DFT results

## hydroxylated α-cristobalite SiO₂(101) (single silanols, 4.9 OH/nm²), C atom (in C7H20HfN3; bonded to 3 H and C; one of 2 alike) of the adsorbed product of the step O-Hf(NEtMe)3* + MeNH2 → O-Hf(NHMe)(NEtMe)2* + HNEtMe (earlier: Hf(NEtMe)4 binds at O-H and loses NEtMe as HNEtMe), coverage 0.61 per nm²
r2SCAN on r2SCAN+rVV10 geometries results
remark: the product may have lower forms
net Bader charge of the carbon atom in the ground state: 0.06 e
atoms-in-molecules (AIM) charge on C with the core vacancy present and its charge counted: -1.07 e
number of electrons gained by the adsorbate on core-hole formation from Bader analysis, which overestimates the charge transfer: 0.05
range of initial-state C 1s core-level shifts among like atoms (max − min): 0.22 eV

## (0001) face of ruthenium with 25% of its hcp hollows filled by oxygen in a 2×2 superstructure, C atom (in C10H9Ru; bonded to H, 2 C and Ru, and to Ru of the surface) of the adsorbed product of the step RuCp2 → C10H9Ru* + H* (RuCp2 dissociates at a C-H bond of a ring), coverage 0.99 per nm²
r2SCAN on r2SCAN+rVV10 geometries results
remark: the product may have lower forms
net Bader charge of the carbon atom in the ground state: -0.24 e
atoms-in-molecules (AIM) charge on C with the core vacancy present and its charge counted: -1.24 e
number of electrons gained by the adsorbate on core-hole formation from Bader analysis, which overestimates the charge transfer: 0.62

## hydroxylated monoclinic HfO2(-111), with 2.3 terminal OH and 2.3 bridging OH per nm², C atom (in C5H5Ru; bonded to H, 2 C and Ru; one of 5 alike) of the adsorbed product of the step O-H* + RuCp2 → O-Ru(C5H5)* + CpH, coverage 0.76 per nm²
r2SCAN on r2SCAN+rVV10 geometries results
remark: the product may have lower forms
net Bader charge of the carbon atom in the ground state: -0.16 e
atoms-in-molecules (AIM) charge on C with the core vacancy present and its charge counted: -1.21 e
number of electrons gained by the adsorbate on core-hole formation from Bader analysis, which overestimates the charge transfer: 0.30
range of initial-state C 1s core-level shifts among like atoms (max − min): 0.27 eV

## bare RuAl(110), C atom (in C2H5; bonded to 2 H and C, and to 2 Ru of the surface) of reacted ZnEt2 (split into C2H5Zn (on Ru) and C2H5 (on Ru)), coverage 1.00 per nm²
r2SCAN on r2SCAN+rVV10 geometries results
remark: other products may be lower
net Bader charge of the carbon atom in the ground state: -0.38 e
atoms-in-molecules (AIM) charge on C with the core vacancy present and its charge counted: -1.19 e
number of electrons gained by the adsorbate on core-hole formation from Bader analysis, which overestimates the charge transfer: 0.75

## Mo(110), with half a layer of O in threefold hollows (2×1), C atom (in C9H17N2Zr; bonded to H, 2 C and Zr; one of 5 alike) of reacted ZrCp(NMe2)3 (split into C9H17N2Zr (on Mo and O) and C2H6N (on Mo)), coverage 0.89 per nm²
r2SCAN on r2SCAN+rVV10 geometries results
remark: other products may be lower
net Bader charge of the carbon atom in the ground state: -0.22 e
atoms-in-molecules (AIM) charge on C with the core vacancy present and its charge counted: -1.30 e
number of electrons gained by the adsorbate on core-hole formation from Bader analysis, which overestimates the charge transfer: 0.65
range of initial-state C 1s core-level shifts among like atoms (max − min): 0.11 eV

## F-covered Si(100)-p(2×1) with all dimers doubly occupied (one F per dimer Si), C atom (bonded to 3 H and Si; one of 3 alike) of intact adsorbed SiMe3(NMe2), coverage 0.85 per nm²
r2SCAN on r2SCAN+rVV10 geometries results
net Bader charge of the carbon atom in the ground state: -0.68 e
atoms-in-molecules (AIM) charge on C with the core vacancy present and its charge counted: -1.40 e
number of electrons gained by the adsorbate on core-hole formation from Bader analysis, which overestimates the charge transfer: 0.09
range of initial-state C 1s core-level shifts among like atoms (max − min): 0.30 eV

## amorphous Al₂O₃ with 7.2 OH groups/nm², C atom (bonded to H and 2 N) of intact adsorbed imidazole, coverage 0.90 per nm²
r2SCAN on r2SCAN+rVV10 geometries results
remark: one small patch, and a learned potential made the glass; the surface is metastable, as it has a lower form
net Bader charge of the carbon atom in the ground state: 1.04 e
atoms-in-molecules (AIM) charge on C with the core vacancy present and its charge counted: -0.16 e
number of electrons gained by the adsorbate on core-hole formation from Bader analysis, which overestimates the charge transfer: 0.13